First-principles data

| Crystal | Space group | Method | Result |
|---|---|---|---|
| Nb3B2As | P63/mmc | r2SCAN meta-GGA | bare Drude plasma energy 3.31 eV; unscreened plasma energy (minimum over polarisation directions) 2.36 eV; lowest plasmon energy 21.48 eV; solar energy absorption of an opaque layer 46 %; light transmittance τv of a 10 nm layer 22 %; hyperbolic window width 0.00 eV |
| Ni8Ge2As | C2/m | r2SCAN meta-GGA | bare Drude plasma energy 3.75 eV; unscreened plasma energy (minimum over polarisation directions) 3.00 eV; lowest plasmon energy 18.82 eV; localised surface plasmon Q factor (−ε1/ε2) for 633 nm light 0.27; solar energy absorption of an opaque layer 41 %; light transmittance τv of a 10 nm layer 31 % |
| LaRh2Al3 | P6/mmm | r2SCAN meta-GGA | bare Drude plasma energy 4.42 eV; unscreened plasma energy (minimum over polarisation directions) 3.45 eV; lowest plasmon energy 15.06 eV; localised surface plasmon Q factor (−ε1/ε2) for 633 nm light 0.17; solar energy absorption of an opaque layer 41 %; light transmittance τv of a 10 nm layer 37 % |
| Hf2PdCu3Al2 | P-4m2 | r2SCAN meta-GGA | bare Drude plasma energy 4.34 eV; lowest plasmon energy 15.87 eV; localised surface plasmon Q factor (−ε1/ε2) for 633 nm light 0.11; solar energy absorption of an opaque layer 47 %; light transmittance τv of a 10 nm layer 34 %; hyperbolic window width 0.00 eV |
| Sr4Sb2N | I4/mmm | r2SCAN+rVV10 | bare Drude plasma energy 2.17 eV; unscreened plasma energy (minimum over polarisation directions) 1.53 eV; lowest plasmon energy 9.29 eV; solar energy absorption of an opaque layer 73 %; light transmittance τv of a 10 nm layer 82 %; hyperbolic window width 0.00 eV |
| Au5Zn2Ga2 | C2/m | r2SCAN meta-GGA | bare Drude plasma energy 6.06 eV; unscreened plasma energy (minimum over polarisation directions) 5.59 eV; lowest plasmon energy 10.71 eV; localised surface plasmon Q factor (−ε1/ε2) for 633 nm light 0.75; solar energy absorption of an opaque layer 25 %; light transmittance τv of a 10 nm layer 23 % |
| Ta2RhPt6 | C2/m | r2SCAN meta-GGA | bare Drude plasma energy 3.31 eV; unscreened plasma energy (minimum over polarisation directions) 2.94 eV; solar energy absorption of an opaque layer 39 %; light transmittance τv of a 10 nm layer 17 %; hyperbolic window width 0.00 eV; average interband ε₂ between 800 and 2500 nm 50 |
| MgAu5Zn | P4/mmm | r2SCAN meta-GGA | bare Drude plasma energy 7.66 eV; unscreened plasma energy (minimum over polarisation directions) 7.08 eV; localised surface plasmon Q factor (−ε1/ε2) for 633 nm light 2.8; solar energy absorption of an opaque layer 17 %; light transmittance τv of a 10 nm layer 40 %; hyperbolic window width 0.00 eV |
| LaYAl6 | R3m | r2SCAN meta-GGA | bare Drude plasma energy 3.40 eV; unscreened plasma energy (minimum over polarisation directions) 3.09 eV; lowest plasmon energy 14.01 eV; localised surface plasmon Q factor (−ε1/ε2) for 633 nm light 0.07; solar energy absorption of an opaque layer 37 %; light transmittance τv of a 10 nm layer 14 % |
| Zr4CoPd | P4/mcc | r2SCAN meta-GGA | bare Drude plasma energy 2.45 eV; lowest plasmon energy 15.80 eV; localised surface plasmon Q factor (−ε1/ε2) for 633 nm light 0.34; solar energy absorption of an opaque layer 36 %; light transmittance τv of a 10 nm layer 23 %; hyperbolic window width 0.00 eV |
| Ba4SrIn5Sn | P-6m2 | r2SCAN meta-GGA | bare Drude plasma energy 1.93 eV; unscreened plasma energy (minimum over polarisation directions) 1.59 eV; lowest plasmon energy 9.71 eV; localised surface plasmon Q factor (−ε1/ε2) for 633 nm light 0.08; solar energy absorption of an opaque layer 46 %; light transmittance τv of a 10 nm layer 26 % |
| MgSc5Se8 | F-43m | r2SCAN+rVV10 | bare Drude plasma energy 1.90 eV; lowest plasmon energy 17.35 eV; solar energy absorption of an opaque layer 78 %; light transmittance τv of a 10 nm layer 84 %; average interband ε₂ between 800 and 2500 nm 1.2 |
| Ba3Au2Sb2 | C2/m | r2SCAN+rVV10 | bare Drude plasma energy 2.62 eV; unscreened plasma energy (minimum over polarisation directions) 1.19 eV; lowest plasmon energy 10.45 eV; solar energy absorption of an opaque layer 62 %; light transmittance τv of a 10 nm layer 42 %; hyperbolic window width 0.43 eV |
| BaCu2Zn | R-3m | r2SCAN meta-GGA | bare Drude plasma energy 5.14 eV; unscreened plasma energy (minimum over polarisation directions) 3.19 eV; lowest plasmon energy 7.66 eV; localised surface plasmon Q factor (−ε1/ε2) for 633 nm light 0.80; solar energy absorption of an opaque layer 36 %; light transmittance τv of a 10 nm layer 43 % |
| Au6AlGe2 | C2/m | r2SCAN meta-GGA | bare Drude plasma energy 5.79 eV; unscreened plasma energy (minimum over polarisation directions) 5.52 eV; lowest plasmon energy 11.73 eV; localised surface plasmon Q factor (−ε1/ε2) for 633 nm light 0.62; solar energy absorption of an opaque layer 28 %; light transmittance τv of a 10 nm layer 20 % |
| Sr3Rh2Ga4 | C2/m | r2SCAN meta-GGA | bare Drude plasma energy 2.78 eV; unscreened plasma energy (minimum over polarisation directions) 1.56 eV; lowest plasmon energy 11.81 eV; localised surface plasmon Q factor (−ε1/ε2) for 633 nm light 0.25; solar energy absorption of an opaque layer 43 %; light transmittance τv of a 10 nm layer 32 % |
| Ca3Zn2Ge2 | C2/m | r2SCAN meta-GGA | bare Drude plasma energy 3.46 eV; unscreened plasma energy (minimum over polarisation directions) 1.96 eV; lowest plasmon energy 12.71 eV; solar energy absorption of an opaque layer 51 %; light transmittance τv of a 10 nm layer 25 %; hyperbolic window width 0.07 eV |
| Zr3NiPt2ZnIn2 | Amm2 | r2SCAN meta-GGA | bare Drude plasma energy 3.03 eV; unscreened plasma energy (minimum over polarisation directions) 0.97 eV; lowest plasmon energy 13.78 eV; solar energy absorption of an opaque layer 44 %; light transmittance τv of a 10 nm layer 18 %; hyperbolic window width 0.48 eV |
| Sr2Ir3InSn4 | P-4m2 | r2SCAN meta-GGA | bare Drude plasma energy 4.17 eV; unscreened plasma energy (minimum over polarisation directions) 2.70 eV; lowest plasmon energy 13.30 eV; localised surface plasmon Q factor (−ε1/ε2) for 633 nm light 0.13; solar energy absorption of an opaque layer 41 %; light transmittance τv of a 10 nm layer 33 % |
| Sr2Cu2In | C2/c | r2SCAN meta-GGA | bare Drude plasma energy 3.03 eV; unscreened plasma energy (minimum over polarisation directions) 2.79 eV; lowest plasmon energy 10.45 eV; localised surface plasmon Q factor (−ε1/ε2) for 633 nm light 0.75; solar energy absorption of an opaque layer 35 %; light transmittance τv of a 10 nm layer 38 % |
| YCu5In7 | Imm2 | r2SCAN meta-GGA | bare Drude plasma energy 4.87 eV; unscreened plasma energy (minimum over polarisation directions) 4.62 eV; lowest plasmon energy 12.27 eV; localised surface plasmon Q factor (−ε1/ε2) for 633 nm light 0.39; solar energy absorption of an opaque layer 31 %; light transmittance τv of a 10 nm layer 12 % |
| Ni6AlB2 | Immm | r2SCAN meta-GGA | bare Drude plasma energy 2.75 eV; unscreened plasma energy (minimum over polarisation directions) 2.32 eV; lowest plasmon energy 21.22 eV; localised surface plasmon Q factor (−ε1/ε2) for 633 nm light 0.25; solar energy absorption of an opaque layer 37 %; light transmittance τv of a 10 nm layer 23 % |
| Y2Cu4AuGa3 | P-4m2 | r2SCAN meta-GGA | bare Drude plasma energy 5.33 eV; unscreened plasma energy (minimum over polarisation directions) 3.55 eV; lowest plasmon energy 13.35 eV; localised surface plasmon Q factor (−ε1/ε2) for 633 nm light 1.7; solar energy absorption of an opaque layer 29 %; light transmittance τv of a 10 nm layer 50 % |
| TiV3 | Fm-3m | r2SCAN meta-GGA | bare Drude plasma energy 4.73 eV; lowest plasmon energy 9.52 eV; solar energy absorption of an opaque layer 43 %; light transmittance τv of a 10 nm layer 25 %; average interband ε₂ between 800 and 2500 nm 28 |
| Fe4Rh5Cu | P4/mmm | r2SCAN meta-GGA | bare Drude plasma energy 4.98 eV; unscreened plasma energy (minimum over polarisation directions) 4.56 eV; solar energy absorption of an opaque layer 40 %; light transmittance τv of a 10 nm layer 14 %; hyperbolic window width 0.00 eV; average interband ε₂ between 800 and 2500 nm 27 |
| BaSrMgSn | F-43m | r2SCAN meta-GGA | bare Drude plasma energy 2.10 eV; lowest plasmon energy 9.97 eV; solar energy absorption of an opaque layer 44 %; light transmittance τv of a 10 nm layer 22 %; average interband ε₂ between 800 and 2500 nm 23 |
| Y8PSe4S3 | R-3m | r2SCAN meta-GGA | bare Drude plasma energy 3.76 eV; unscreened plasma energy (minimum over polarisation directions) 2.90 eV; lowest plasmon energy 2.57 eV; energy width of the transparent range above the plasmon 0.00 eV; localised surface plasmon Q factor (−ε1/ε2) for 633 nm light 1.1; solar energy absorption of an opaque layer 41 % |
| YTiIr2Al | I-4m2 | r2SCAN meta-GGA | bare Drude plasma energy 3.69 eV; unscreened plasma energy (minimum over polarisation directions) 3.31 eV; lowest plasmon energy 15.12 eV; solar energy absorption of an opaque layer 45 %; light transmittance τv of a 10 nm layer 24 %; hyperbolic window width 0.00 eV |
| Sc2HfB6 | P6/mmm | r2SCAN meta-GGA | bare Drude plasma energy 5.11 eV; unscreened plasma energy (minimum over polarisation directions) 4.55 eV; lowest plasmon energy 1.55 eV; energy width of the transparent range above the plasmon 0.00 eV; solar energy absorption of an opaque layer 47 %; light transmittance τv of a 10 nm layer 38 % |
| Pd3Sb | Pmmn | r2SCAN meta-GGA | bare Drude plasma energy 5.34 eV; unscreened plasma energy (minimum over polarisation directions) 4.14 eV; localised surface plasmon Q factor (−ε1/ε2) for 633 nm light 0.23; solar energy absorption of an opaque layer 38 %; light transmittance τv of a 10 nm layer 31 %; hyperbolic window width 0.00 eV |
| Ho2Rh3Ge5 | Ibam | r2SCAN meta-GGA | bare Drude plasma energy 2.71 eV; unscreened plasma energy (minimum over polarisation directions) 2.40 eV; lowest plasmon energy 17.33 eV; solar energy absorption of an opaque layer 48 %; light transmittance τv of a 10 nm layer 30 %; hyperbolic window width 0.00 eV |
| MnPd2Zn | I4/mmm | r2SCAN meta-GGA | bare Drude plasma energy 3.52 eV; unscreened plasma energy (minimum over polarisation directions) 3.40 eV; localised surface plasmon Q factor (−ε1/ε2) for 633 nm light 0.15; solar energy absorption of an opaque layer 38 %; light transmittance τv of a 10 nm layer 17 %; hyperbolic window width 0.00 eV |